the aqueous equilibrium [GeCl(OH)4]⁻ + Cl⁻ + H⁺ ⇌ [GeCl2(OH)3]⁻ + H2O
functional: PBE0-D3(BJ)/SMD//B3LYP-D4 with no outer waters and a literature proton hydration energy
remark: not checked against measurements, and ωB97M-V/SMD's mean absolute error on binding constants is 8.1 log units
base-10 logarithm of the equilibrium constant at 25 °C: 9.1

reaction [TaO(OH)$_{4}$(H$_{2}$O)]⁻ + HF ⇌ [TaF(OH)$_{5}$]⁻ + H$_{2}$O in aqueous solution
functional: LC-ωPBE-D3(BJ)/SMD//B3LYP-D4 with no outer waters
remark: not checked against measurements, and ωB97M-V/SMD's mean absolute error on binding constants is 8.1 log units
base-10 logarithm of the equilibrium constant at 25 °C: 12.7

the aqueous equilibrium [TiF(OH)3(H2O)2] + HF ⇌ [TiF2(OH)2(H2O)2] + H2O
functional: ωB97M-V/SMD//B3LYP-D4 with 12 explicit outer waters
remark: not checked against measurements, and ωB97M-V/SMD's mean absolute error on binding constants is 1.8 log units
base-10 logarithm of the equilibrium constant at 25 °C: 8.5
standard reaction Gibbs energy at 25 °C: -48.8 kJ mol⁻¹

[SnF$_{3}$(OH)$_{3}$]²⁻ + HF ⇌ [SnF$_{4}$(OH)$_{2}$]²⁻ + H$_{2}$O in water
functional: PBE0-D3(BJ)/SMD//B3LYP-D4 with 12 explicit outer waters
remark: not checked against measurements, and ωB97M-V/SMD's mean absolute error on binding constants is 1.8 log units
base-10 logarithm of the equilibrium constant at 25 °C: 5.2

complexation of [SbCl$_{2}$(OH)(H$_{2}$O)] by Cl⁻ in water that consumes H⁺ and yields [SbCl$_{3}$(H$_{2}$O)] plus H$_{2}$O
functional: PBE0-D3(BJ)/SMD//B3LYP-D4 with 12 explicit outer waters
remark: not checked against measurements, and ωB97M-V/SMD's mean absolute error on binding constants is 1.8 log units
base-10 logarithm of the equilibrium constant at 25 °C: -3.3

aqueous-phase addition reaction [SiO$_{2}$(OH)$_{2}$]²⁻ + C$_{2}$H$_{2}$O$_{4}$ → [Si(C$_{2}$O$_{4}$)(OH)$_{4}$]²⁻, ligand, in any protonation state: oxalate
functional: PBE0-D3(BJ)/SMD//B3LYP-D4 with no outer waters
remark: not checked against measurements, and ωB97M-V/SMD's mean absolute error on binding constants is 8.1 log units
base-10 logarithm of the equilibrium constant at 25 °C: 21.4

reaction [B(HO$_{2}$)(OH)$_{3}$]⁻ + H$_{2}$O$_{2}$ ⇌ [B(HO$_{2}$)$_{2}$(OH)$_{2}$]⁻ + H$_{2}$O in aqueous solution, ligand, in any protonation state: peroxide
functional: r2SCAN-D4/SMD//B3LYP-D4 with no outer waters
remark: not checked against measurements, and ωB97M-V/SMD's mean absolute error on binding constants is 8.1 log units
base-10 logarithm of the equilibrium constant at 25 °C: 1.6

reaction [Hf(OH)$_{4}$(H$_{2}$O)$_{2}$] + C$_{3}$H$_{6}$O$_{3}$ ⇌ [Hf(C$_{3}$H$_{4}$O$_{3}$)(OH)$_{2}$(H$_{2}$O)$_{3}$] + H$_{2}$O in aqueous solution, ligand, in any protonation state: L-lactate
functional: PBE0-D3(BJ)/SMD//B3LYP-D4 with no outer waters
remark: not checked against measurements, and ωB97M-V/SMD's mean absolute error on binding constants is 8.1 log units
base-10 logarithm of the equilibrium constant at 25 °C: 4.4

aqueous-phase addition reaction [MoO$_{4}$]²⁻ + C$_{2}$H$_{5}$NO$_{2}$ → [MoO$_{3}$(C$_{2}$H$_{4}$NO$_{2}$)(OH)]²⁻, ligand, in any protonation state: glycinate
functional: ωB97M-V/SMD//B3LYP-D4 with no outer waters
remark: not checked against measurements, and ωB97M-V/SMD's mean absolute error on binding constants is 8.1 log units
base-10 logarithm of the equilibrium constant at 25 °C: -3.4
standard reaction Gibbs energy at 25 °C: 19.4 kJ mol⁻¹

the aqueous equilibrium [SnF2(OH)4]²⁻ + HF ⇌ [SnF3(OH)3]²⁻ + H2O
functional: ωB97M-V/SMD//B3LYP-D4 with 12 explicit outer waters
remark: not checked against measurements, and ωB97M-V/SMD's mean absolute error on binding constants is 1.8 log units
base-10 logarithm of the equilibrium constant at 25 °C: 5.7
standard reaction Gibbs energy at 25 °C: -32.6 kJ mol⁻¹

[TiO(OH)$_{4}$]²⁻ + HF ⇌ [TiOF(OH)$_{3}$]²⁻ + H$_{2}$O in water
functional: ωB97M-V/SMD//B3LYP-D4 with no outer waters
remark: not checked against measurements, and ωB97M-V/SMD's mean absolute error on binding constants is 8.1 log units
base-10 logarithm of the equilibrium constant at 25 °C: 13.1
standard reaction Gibbs energy at 25 °C: -74.8 kJ mol⁻¹

the aqueous equilibrium [MoO3(OH)]⁻ + C6H6O ⇌ [MoO3(C6H5O)]⁻ + H2O, ligand, in any protonation state: phenolate
functional: PBE0-D3(BJ)/SMD//B3LYP-D4 with 12 explicit outer waters
remark: not checked against measurements, and ωB97M-V/SMD's mean absolute error on binding constants is 1.8 log units
base-10 logarithm of the equilibrium constant at 25 °C: -2.1

aqueous conversion of [WO(C$_{6}$H$_{4}$O$_{2}$)(OH)$_{2}$(H$_{2}$O)] and C$_{6}$H$_{6}$O$_{2}$ into [WO(C$_{6}$H$_{4}$O$_{2}$)(C$_{6}$H$_{5}$O$_{2}$)(OH)] with elimination of 2 H$_{2}$O, ligand, in any protonation state: catecholate
functional: PBE0-D3(BJ)/SMD//B3LYP-D4 with no outer waters
remark: not checked against measurements, and ωB97M-V/SMD's mean absolute error on binding constants is 8.1 log units
base-10 logarithm of the equilibrium constant at 25 °C: 0.8

formation of [RuF6(H2O)] from [RuOF4(HF)] and HF in aqueous solution
functional: ωB97M-V/SMD//B3LYP-D4 with no outer waters
remark: not checked against measurements, and ωB97M-V/SMD's mean absolute error on binding constants is 8.1 log units
base-10 logarithm of the equilibrium constant at 25 °C: -27.2
standard reaction Gibbs energy at 25 °C: 155.3 kJ mol⁻¹

the aqueous equilibrium [HfCl(OH)3(H2O)2] + Cl⁻ + H⁺ ⇌ [HfCl2(OH)2(H2O)2] + H2O
functional: ωB97M-V/SMD//B3LYP-D4 with no outer waters and a literature proton hydration energy
remark: not checked against measurements, and ωB97M-V/SMD's mean absolute error on binding constants is 8.1 log units
base-10 logarithm of the equilibrium constant at 25 °C: 6.1
standard reaction Gibbs energy at 25 °C: -34.8 kJ mol⁻¹

ligand exchange reaction [RuF(OH)(H2O)4]²⁺ + HF → [RuF2(H2O)4]²⁺ + H2O in water
functional: r2SCAN-D4/SMD//B3LYP-D4 with 12 explicit outer waters
remark: not checked against measurements, and ωB97M-V/SMD's mean absolute error on binding constants is 1.8 log units; a structure keeps a stray imaginary mode
base-10 logarithm of the equilibrium constant at 25 °C: -1.4

reaction [SiO(OH)$_{3}$]⁻ + C$_{2}$H$_{2}$O$_{4}$ ⇌ [Si(C$_{2}$O$_{4}$)(OH)$_{3}$]⁻ + H$_{2}$O in aqueous solution, ligand, in any protonation state: oxalate
functional: r2SCAN-D4/SMD//B3LYP-D4 with no outer waters
remark: not checked against measurements, and ωB97M-V/SMD's mean absolute error on binding constants is 8.1 log units
base-10 logarithm of the equilibrium constant at 25 °C: 12.2

the aqueous equilibrium [WOF5(OH)]²⁻ + HF ⇌ [WOF6]²⁻ + H2O
functional: ωB97M-V/C-PCM//B3LYP-D4 with no outer waters
remark: not checked against measurements, and ωB97M-V/SMD's mean absolute error on binding constants is 8.1 log units
base-10 logarithm of the equilibrium constant at 25 °C: 7.9

the aqueous equilibrium [MoO(O2)2(OH)]⁻ + H2O2 ⇌ [MoO(HO2)(O2)2(H2O)]⁻, ligand, in any protonation state: peroxide
functional: r2SCAN-D4/SMD//B3LYP-D4 with no outer waters
remark: not checked against measurements, and ωB97M-V/SMD's mean absolute error on binding constants is 8.1 log units
base-10 logarithm of the equilibrium constant at 25 °C: 0.3

[TiO(H$_{2}$O)$_{5}$]²⁺ + NH$_{3}$ ⇌ [TiO(NH$_{3}$)(H$_{2}$O)$_{4}$]²⁺ + H$_{2}$O in water
functional: ωB97M-V/SMD//B3LYP-D4 with 12 explicit outer waters
remark: not checked against measurements, and ωB97M-V/SMD's mean absolute error on binding constants is 1.8 log units
base-10 logarithm of the equilibrium constant at 25 °C: 7.0
standard reaction Gibbs energy at 25 °C: -40.2 kJ mol⁻¹

[WO$_{4}$]²⁻ + H$_{4}$SiO$_{4}$ ⇌ [WO$_{3}$(H$_{2}$SiO$_{4}$)]²⁻ + H$_{2}$O in water, ligand, in any protonation state: silicate
functional: PBE0-D3(BJ)/SMD//B3LYP-D4 with no outer waters
remark: not checked against measurements, and ωB97M-V/SMD's mean absolute error on binding constants is 8.1 log units
base-10 logarithm of the equilibrium constant at 25 °C: -4.1

[SiO$_{2}$(OH)$_{2}$]²⁻ + H$_{4}$SiO$_{4}$ ⇌ [SiO(H$_{2}$SiO$_{4}$)(OH)$_{2}$]²⁻ + H$_{2}$O in water, ligand, in any protonation state: silicate
functional: PBE0-D3(BJ)/SMD//B3LYP-D4 with 12 explicit outer waters
remark: not checked against measurements, and ωB97M-V/SMD's mean absolute error on binding constants is 1.8 log units
base-10 logarithm of the equilibrium constant at 25 °C: 2.1

reaction [B(OH)$_{3}$] + C$_{6}$H$_{8}$O$_{7}$ ⇌ [B(C$_{6}$H$_{6}$O$_{7}$)(OH)(H$_{2}$O)] + H$_{2}$O in aqueous solution, ligand, in any protonation state: citrate
functional: LC-ωPBE-D3(BJ)/SMD//B3LYP-D4 with no outer waters
remark: not checked against measurements, and ωB97M-V/SMD's mean absolute error on binding constants is 8.1 log units
base-10 logarithm of the equilibrium constant at 25 °C: -2.1

the aqueous equilibrium [Ge(OH)4] + C3H6O3 ⇌ [Ge(C3H4O3)(OH)2(H2O)] + H2O, ligand, in any protonation state: L-lactate
functional: ωB97M-V/SMD//B3LYP-D4 with 12 explicit outer waters plus a DLPNO-CCSD(T) correction found without them
remark: not checked against measurements, and ωB97M-V/SMD's mean absolute error on binding constants is 1.8 log units
base-10 logarithm of the equilibrium constant at 25 °C: 4.2